{"compound": "K2CdGeSe4", "space_group": "I-42m", "system": "(001) surface, 13.6 Å film", "method": "HSE06", "mean NN distance [Å]": 2.617, "film thickness t from the outermost nuclear positions [Å]": 13.33, "shortest interatomic distance [Å]": 2.327}
{"compound": "trigonal ZrP₂O₆F₂", "space_group": "P3̄m1", "system": "2D form, 3-layer slab", "method": "HSE06+D3", "mean NN distance [Å]": 1.561, "thickness t measured between outermost atomic centres [Å]": 18.58, "avg. interlayer spacing [Å]": 6.152}
{"compound": "rhombohedral Ta₅W₂ (0001) surface", "space_group": "R3̄m", "system": "d_slab = 13.0 Å", "method": "r2SCAN", "mean NN distance [Å]": 2.694, "film thickness t from the outermost nuclear positions [Å]": 11.63, "shortest interatomic distance [Å]": 2.597}
{"compound": "trigonal SrYAu₂Zn₂ (112̄0) surface", "space_group": "P3̄m1", "system": "d_slab = 6.8 Å", "method": "r2SCAN", "mean NN distance [Å]": 2.756, "film thickness t from the outermost nuclear positions [Å]": 4.747, "shortest interatomic distance [Å]": 2.565}
{"compound": "LaRh2Si2N", "space_group": "I4/mmm", "system": "(100) surface, 6.0 Å film", "method": "r2SCAN", "mean NN distance [Å]": 2.082, "film thickness t from the outermost nuclear positions [Å]": 4.140, "shortest interatomic distance [Å]": 1.721}
{"compound": "orthorhombic lead hexafluorozirconate (1 1 0) surface", "space_group": "Cmme", "system": "d_slab = 9.3 Å", "method": "HSE06", "mean NN distance [Å]": 2.088, "film thickness t from the outermost nuclear positions [Å]": 8.760, "shortest interatomic distance [Å]": 1.951}
{"compound": "Pt5Pd", "space_group": "P4/mmm", "system": "(110) surface, 5.9 Å film", "method": "r2SCAN", "mean NN distance [Å]": 2.723, "film thickness t from the outermost nuclear positions [Å]": 4.059, "shortest interatomic distance [Å]": 2.691}
{"compound": "monoclinic AuGaS₂ (0 1 0) surface", "space_group": "Cc", "system": "d_slab = 4.2 Å", "method": "HSE06", "mean NN distance [Å]": 2.312, "film thickness t from the outermost nuclear positions [Å]": 2.285, "shortest interatomic distance [Å]": 2.305}
{"compound": "hexagonal VIrGa (101̄0) surface", "space_group": "P6̄2m", "system": "d_slab = 18.6 Å", "method": "r2SCAN", "mean NN distance [Å]": 2.534, "film thickness t from the outermost nuclear positions [Å]": 16.89, "shortest interatomic distance [Å]": 2.434}
{"compound": "tetragonal MoNi₂Si₂ (1 0 0) surface", "space_group": "P4/mbm", "system": "d_slab = 10.1 Å", "method": "r2SCAN", "mean NN distance [Å]": 2.369, "film thickness t from the outermost nuclear positions [Å]": 8.815, "shortest interatomic distance [Å]": 2.258}
{"compound": "MnIr3", "space_group": "P-6m2", "system": "(11-20) surface, 4.0 Å film", "method": "PBEsol", "mean NN distance [Å]": 2.334, "film thickness t from the outermost nuclear positions [Å]": 2.571, "shortest interatomic distance [Å]": 1.942}
{"compound": "trigonal TaV₃Ga₂C₂ (112̄0) surface", "space_group": "P3m1", "system": "d_slab = 7.4 Å", "method": "r2SCAN", "mean NN distance [Å]": 2.145, "film thickness t from the outermost nuclear positions [Å]": 6.078, "shortest interatomic distance [Å]": 1.903}
{"compound": "ZnCN2", "space_group": "I-42d", "system": "(110) surface, 15.5 Å film", "method": "HSE06", "mean NN distance [Å]": 1.402, "film thickness t from the outermost nuclear positions [Å]": 14.19, "shortest interatomic distance [Å]": 1.183}
{"compound": "AgNCO", "space_group": "P21/m", "system": "sheet, 1 layer", "method": "r2SCAN+D3(BJ)", "mean NN distance [Å]": 1.408, "thickness t measured between outermost atomic centres [Å]": 6.744, "unit-cell parameter a [Å]": 3.378, "lattice constant b [Å]": 6.090}
{"compound": "RaGaAs", "space_group": "P3m1", "system": "(11-20) surface, 8.7 Å film", "method": "HSE06", "mean NN distance [Å]": 2.844, "film thickness t from the outermost nuclear positions [Å]": 6.819, "shortest interatomic distance [Å]": 2.519}
{"compound": "Ca3Ir2B", "space_group": "C2/c", "system": "(100) surface, 4.5 Å film", "method": "r2SCAN", "mean NN distance [Å]": 2.330, "film thickness t from the outermost nuclear positions [Å]": 2.827, "shortest interatomic distance [Å]": 1.912}
{"compound": "monoclinic ordered ZrSe₀.₅Te₁.₅", "space_group": "Pm", "system": "2D form, layer count 1", "method": "r2SCAN+D3(BJ)", "mean NN distance [Å]": 2.795, "thickness t measured between outermost atomic centres [Å]": 3.613, "unit-cell parameter a [Å]": 3.941, "lattice constant b [Å]": 6.828}
{"compound": "tetragonal Mg₄VO₅ (0 0 1) surface", "space_group": "I4/m", "system": "d_slab = 4.2 Å", "method": "HSE06", "remark": "not the ground state", "mean NN distance [Å]": 2.083, "film thickness t from the outermost nuclear positions [Å]": 2.161, "shortest interatomic distance [Å]": 2.073}
{"compound": "cubic ScRu₂Bi (1 1 0) surface", "space_group": "Fm3̄m", "system": "d_slab = 6.8 Å", "method": "r2SCAN", "mean NN distance [Å]": 2.706, "film thickness t from the outermost nuclear positions [Å]": 4.903, "shortest interatomic distance [Å]": 2.625}
{"compound": "rhombohedral magnesium nitride (112̄0) surface", "space_group": "R3̄c", "system": "d_slab = 5.4 Å", "method": "HSE06", "mean NN distance [Å]": 2.012, "film thickness t from the outermost nuclear positions [Å]": 4.307, "shortest interatomic distance [Å]": 1.934}
{"compound": "BeZn3SeTe3", "space_group": "Cm", "system": "(010) surface, 8.3 Å film", "method": "HSE06", "mean NN distance [Å]": 2.432, "film thickness t from the outermost nuclear positions [Å]": 7.166, "shortest interatomic distance [Å]": 2.147}
{"compound": "monoclinic Rb₄Au₂O (0 1 0) surface", "space_group": "C2/m", "system": "d_slab = 6.5 Å", "method": "HSE06", "mean NN distance [Å]": 2.731, "film thickness t from the outermost nuclear positions [Å]": 5.272, "shortest interatomic distance [Å]": 2.530}
{"compound": "orthorhombic CoNi₂Te₂ (0 1 0) surface", "space_group": "Ibam", "system": "d_slab = 15.5 Å", "method": "r2SCAN", "mean NN distance [Å]": 2.475, "film thickness t from the outermost nuclear positions [Å]": 13.61, "shortest interatomic distance [Å]": 2.455}
{"compound": "Y₂Au₂Pb", "system": "(100) thin film, t ≈ 8 Å, outermost Au atoms replaced with Cu", "method": "PBEsol", "mean NN distance [Å]": 2.798, "thickness t measured between outermost atomic centres [Å]": 6.094, "nearest-neighbor distance between a substituted site and the rest of the film [Å]": 2.654}
{"compound": "NiAg2Zn5", "space_group": "I4/mmm", "system": "(100) surface, 8.0 Å film", "method": "r2SCAN", "mean NN distance [Å]": 2.519, "film thickness t from the outermost nuclear positions [Å]": 6.857, "shortest interatomic distance [Å]": 2.368}
{"compound": "Rh2NiGe", "space_group": "Fm-3m", "system": "(110) surface, 8.3 Å film", "method": "r2SCAN", "mean NN distance [Å]": 2.518, "film thickness t from the outermost nuclear positions [Å]": 6.505, "shortest interatomic distance [Å]": 2.471}
{"compound": "orthorhombic Co₃Si (1 0 0) surface", "space_group": "Pmmn", "system": "d_slab = 5.9 Å", "method": "r2SCAN", "mean NN distance [Å]": 2.400, "film thickness t from the outermost nuclear positions [Å]": 4.238, "shortest interatomic distance [Å]": 2.382}
{"compound": "orthorhombic mercury sulfide (1 0 0) surface", "space_group": "Pmn2₁", "system": "d_slab = 9.6 Å", "method": "r2SCAN", "mean NN distance [Å]": 2.512, "film thickness t from the outermost nuclear positions [Å]": 8.449, "shortest interatomic distance [Å]": 2.489}
{"compound": "Fe5Co4", "space_group": "I4/mmm", "system": "(110) surface, 11.9 Å film", "method": "r2SCAN", "mean NN distance [Å]": 2.424, "film thickness t from the outermost nuclear positions [Å]": 10.01, "shortest interatomic distance [Å]": 2.385}
{"compound": "Sc5Au4In", "space_group": "P4/mmm", "system": "(101) surface, 9.9 Å film", "method": "r2SCAN", "mean NN distance [Å]": 2.827, "film thickness t from the outermost nuclear positions [Å]": 9.220, "shortest interatomic distance [Å]": 2.751}
{"compound": "tetragonal YSc₂Pd₃ (1 0 1) surface", "space_group": "P4/mmm", "system": "d_slab = 9.4 Å", "method": "r2SCAN", "mean NN distance [Å]": 2.761, "film thickness t from the outermost nuclear positions [Å]": 8.066, "shortest interatomic distance [Å]": 2.657}
{"compound": "monoclinic Co₃Ag₂Al (1 0 0) surface", "space_group": "C2/m", "system": "d_slab = 16.2 Å", "method": "PBEsol", "remark": "doubtful: the cells may differ in a second way, such as a distortion that only some of them made, so their differences needn't come from the stated change", "mean NN distance [Å]": 2.472, "film thickness t from the outermost nuclear positions [Å]": 15.32, "shortest interatomic distance [Å]": 2.332}